Compound; Symmetry; Theory; Result
BaRuIrP2; I-4m2, No. 119; r²SCAN; "nearest-neighbour Ir–P distance 2.33 angstrom; nearest-neighbour Ru–P distance 2.33 angstrom; nearest-neighbour Ba–P distance 3.43 angstrom"
MnNiRhSn; I-4m2, No. 119; r²SCAN; "bare conduction-electron plasma energy Ep 6.05 eV; minimum principal-axis bare plasma energy ħω_p,min 5.17 eV; lowest volume plasmon energy Ep 14.57 eV; solar absorptance αs (opaque) 44 %; visible light transmittance of a 10 nm film 31 %; hyperbolic bandwidth 0.00 eV"